DFT results

Crystal  System  Method  Remark  Result
amorphous In-Ga-Zn oxide (In:Ga:Zn = 1:1:4)  Zn atom (bonded to 4 O at 1.93 to 1.99 Å), defect-free, quenched sample 6  r2SCAN  such values missed their lab check; a learned potential made the glass  quadrupole coupling C_Q of ⁶⁷Zn 11.9 MHz; field-gradient asymmetry η 0.88
amorphous GaZnO_x (Ga/Zn = 1/2)  Zn atom (bonded to 4 O at 1.92 to 2.09 Å), pristine, quenched model 5  r2SCAN  such values missed their lab check; a learned potential made the glass  quadrupole coupling C_Q of ⁶⁷Zn 17.2 MHz; field-gradient asymmetry η 0.52
amorphous InZnO_x (In/Zn = 1/2)  Zn atom (bonded to 4 O; 2.83 Å from the defect) at an O vacancy holding two H (charge +2; as one H on metal and a hydroxyl; the missing O was bonded to 1 In and 3 Zn; nearest metals Zn at 1.9 Å, Zn at 2.0 Å, In at 2.2 Å, Zn at 2.2 Å and Zn at 2.8 Å)  HSE06 on r²SCAN geometries  such values missed their lab check; a learned potential made the glass  quadrupole coupling C_Q of ⁶⁷Zn 31.0 MHz
amorphous InZnO_x (In/Zn = 1/3)  Zn atom (bonded to 4 O; 3.55 Å from the defect) at an O vacancy holding one H (charge +1; as H on metal; the missing O was bonded to 2 In and 2 Zn; nearest metals Zn at 1.9 Å, Zn at 2.2 Å, In at 2.4 Å, In at 2.4 Å and Zn at 3.1 Å)  HSE06 on r²SCAN geometries  such values missed their lab check; a learned potential made the glass  quadrupole coupling C_Q of ⁶⁷Zn 12.4 MHz
In-Ga-Zn oxide (amorphous, 1:1:2 metal atomic ratio)  Zn atom (bonded to 5 O; 2.60 Å from the defect) at interstitial H (charge -1; as a hydroxyl; nearest metals Zn at 2.5 Å, Ga at 2.5 Å, Zn at 2.6 Å, Ga at 2.7 Å and Zn at 2.8 Å)  LAK on r²SCAN geometries  such values missed their lab check; a learned potential made the glass; metals trap two of the electrons, and in HSE06 such forms are almost never as stable as charge +1; includes a lasting rearrangement of the glass; the sign means little, as η is near 1  quadrupole coupling C_Q of ⁶⁷Zn -23.6 MHz
amorphous InZnO_x (In/Zn = 1/5)  Zn atom (bonded to 4 O at 1.94 to 2.05 Å), pristine, quenched model 4  HSE06 on r²SCAN geometries  such values missed their lab check; a learned potential made the glass  quadrupole coupling C_Q of ⁶⁷Zn 15.7 MHz
In-Ga-Zn oxide (amorphous, 1:3:2 metal atomic ratio)  Zn atom (bonded to 4 O at 1.90 to 2.10 Å), pristine, quenched model 6  r2SCAN  such values missed their lab check; a learned potential made the glass  quadrupole coupling C_Q of ⁶⁷Zn 24.7 MHz; field-gradient asymmetry η 0.44
In-Ga-Zn oxide (amorphous, 1:4:1 metal atomic ratio)  Zn atom (bonded to 4 O; 2.56 Å from the defect) at an O vacancy holding two H (charge +2; as one H on metal and a hydroxyl; the missing O was bonded to 2 Ga and 1 Zn; nearest metals Ga at 1.8 Å, Ga at 1.9 Å, Zn at 2.6 Å, Ga at 2.9 Å and Ga at 3.7 Å)  LAK on r²SCAN geometries  such values missed their lab check; a learned potential made the glass  quadrupole coupling C_Q of ⁶⁷Zn 26.6 MHz